crystal; space group; functional; computed E_g [eV]
cubic AlCl6Cs2Na; Fm-3m; HSE06 hybrid DFT; 5.6